compound & method & remark & result \\
\hline
NiAl(110) on BaF2(110) (fluorite structure) & r2SCAN+rVV10 & this method failed a lab check: a work of adhesion's change between two substrates & work of separation 0.510 J/m²; work of adhesion (at most twice the metal's surface energy) 0.506 J/m²; contact angle 138 degrees \\
hexagonal LaZn5(11-21) on tetragonal TaMoN(001) & r2SCAN+rVV10 & - & work of separation 1.77 J/m²; shortest distance across 2.14 Å; contact potential 1.27 eV \\
fcc Ag(111) on tetragonal SrWO4(101), coincidence cell 3 & r2SCAN+rVV10 & this method failed a lab check: work of separation & work of separation 0.517 J/m² \\
Fm-3m CsH(110) on I-42d CuInS2(110) & r2SCAN+rVV10 & - & work of separation 1.04 J/m²; shortest distance across 1.77 Å; interface dipole -1.86 eV \\